First-principles data

formula & space group & system & theory & remark & result \\
\hline
Mo2 Nb1 S1 Se5 & Cm & free-standing 2D crystal, 2L & r2SCAN+D3(BJ) & - & cleavage energy 0.50 J/m2 \\
EuPdGe3 & I4mm & (100) surface, 6.6 Å film & PBEsol & - & magnetic moment 1.39 μB per atom \\
Ge2 La1 Ni2 Zr1 & P$\bar{3}$m1 & - & HSE06 & - & DOS within ~0.4 eV of E$_F$ 0.385 states/eV per atom \\
Cd1 Pb2 S4 Sn1 & Pmm2 & neutral Sn-on-Pb antisite (site 1 of 2), 32-atom supercell & revPBE0 & - & calculated largest eigenvalue gap in the neighborhood of the Fermi level 0.672 eV; calculated energy gap between occupied and unoccupied states 0.672 eV \\
Hg1 Pb2 S5 Sn2 & Cm & - & HSE06 & - & calculated largest eigenvalue gap in the neighborhood of the Fermi level 1.046 eV; calculated energy gap between occupied and unoccupied states 1.046 eV \\
Cr2 Pd9 Zn1 & P4/mmm & Ti substitutional on Cr, 1 out of 8 & PBEsol & not the ground state & DOS within ~0.4 eV of E$_F$ 1.100 states/eV per atom; spin polarization near E$_F$ 36.68 %; total magnetization of the cell 17.3 Bohr magnetons; maximum local spin moment 2.804 Bohr magnetons \\
Ni5 O8 & C2/m & (100) surface, slab thickness = 4.5 Å & vdW-DF2 & not the ground state & electron affinity 5.09 eV \\
H1 Mn1 Ni1 O3 & Cmc2$_1$ & Al substitutional on Mn, 1 out of 4 & r2SCAN+rVV10 & - & total magnetization of the cell 4 Bohr magnetons; maximum local spin moment 3.366 Bohr magnetons \\
Al1 As1 Ga1 P1 & Pmm2 & neutral Ga-on-As antisite, 32-atom supercell & LDA & doubtful & total magnetization of the cell 0.077 Bohr magnetons \\
Cu1 Mg1 P1 & F$\bar{4}$3m & - & optB88-vdW & - & calculated bandgap 0.95 eV \\
Hf3ZrO8 & C2/m & neutral O vacancy (site 1 of 3), 36-atom cell, from the pure elements & BEEF-vdW & doubtful: it includes the strain energy of another functional's geometry & energy of formation 6.96 eV \\
Co1 Ni3 & P4/mmm & - & PBEsol & - & longitudinal wave velocity of the polycrystalline aggregate 6.424 km/s; S-wave velocity of the polycrystalline material 3.527 km/s; elastic Debye temperature θ$_D$ 536.9 K \\